Simulation summary

1. pristine Mo(110), surface Mo atom (bonded to 10 Mo, and to Si of the adsorbate; level with the adsorbate-free surface's top heavy atom; one of 2 alike) beside reacted SiH3 (split into SiH (on Mo) and 2 × H (on Mo)), at a coverage of 0.89/nm²: RPBE ΔSCF on r2SCAN+rVV10 geometries (remark: its lab check passed, but had no case like this; other products may be lower) Mo 3d5/2 core-level binding energy (CLBE, Fermi-level reference, aligned to one measured peak) 227.60 eV, ΔBE(Mo 3d5/2) vs. the substrate peak -0.29 eV
2. β-Si₃N₄ (0001) facet functionalized with NH₂ at 6.0/nm² and NH at 6.0/nm², Mo atom (in a molecule with no bond to the surface; bonded to 4 N) of intact adsorbed Mo(NtBu)2(NMe2)2, at a coverage of 0.67/nm²: PBEsol ΔSCF on r2SCAN+rVV10 geometries (remark: its lab check passed, but had no case like this; its calibration, in a metal, may not carry over; less sure for a transition metal in a compound) EB(Mo 3d5/2) (adsorbate-free surface E_vac = 0, calibrated to one experimental line) 234.32 eV
3. GaAs(110) (clean surface), Mo atom (bonded to 6 F, and to As of the surface) of intact adsorbed MoF6, at a coverage of 0.74/nm²: PBEsol ΔSCF on r2SCAN+rVV10 geometries (remark: its lab check passed, but had no case like this; its calibration, in a metal, may not carry over; less sure, as electrons probably drifted into a level that the hole pulls down; functionals disagree widely; less sure for a transition metal in a compound) EB(Mo 3d5/2) (adsorbate-free surface E_vac = 0, calibrated to one experimental line) 237.13 eV
4. monoclinic HfO₂(010) with molybdenum(110) top and bottom electrodes, Mo atom (bonded to 1 N at 2.08 Å and 9 Mo at 2.60 to 3.19 Å; bonded to the added N; in the electrode's outer plane) at N on O's site (1.4 Å outside the electrode's outer plane) in a stack: LAK ΔSCF on r2SCAN geometries (remark: atoms' shifts narrowly missed their lab check; one small model of the interface) Mo 3d5/2 XPS peak position in binding energy (EF = 0, calibrated to one measured peak) 227.88 eV, Mo 3d core-level shift relative to the mean binding energy inside the defect-free electrode -0.30 eV
5. bare W(110), Mo atom (in C12H30MoN4; bonded to 4 N, and to W of the surface) of reacted Mo(NtBu)2(NMe2)2 (split into C10H24MoN3 (on W) and C2H6N (on W)), coverage 0.67 per nm²: PBEsol ΔSCF on r2SCAN+rVV10 geometries (remark: its lab check passed, but had no case like this; its calibration, in a metal, may not carry over; other products may be lower; less sure for a transition metal in a compound) Mo 3d5/2 core-level binding energy (CLBE, Fermi-level reference, aligned to one measured peak) 228.34 eV
6. F-terminated amorphous HfO₂ (6.7 F nm⁻²), Mo atom (bonded to 6 C) of intact adsorbed Mo(CO)6, at a coverage of 0.84/nm²: HSE06 ΔSCF on r2SCAN+rVV10 geometries (remark: its lab check passed, but had no case like this; one small patch, and a learned potential made the glass; the surface is metastable, as it has a lower form; its calibration, in a metal, may not carry over; less sure for a transition metal in a compound) EB(Mo 3d5/2) (adsorbate-free surface E_vac = 0, calibrated to one experimental line) 234.82 eV
7. (0001)-oriented hexagonal La₂O₃ with a hydroxylated surface carrying 10.0 OH sites per nm², Mo atom (bonded to 6 F, and to O of the surface) of intact adsorbed MoF6, at a coverage of 0.83/nm²: r2SCAN ΔSCF on r2SCAN+rVV10 geometries (remark: its lab check passed, but had no case like this; one of several forms of this termination; the surface is metastable, as it has a lower form; its calibration, in a metal, may not carry over; a bond of the surface opens; a little less sure, as it converged slowly; less sure for a transition metal in a compound) EB(Mo 3d5/2) (adsorbate-free surface E_vac = 0, calibrated to one experimental line) 237.50 eV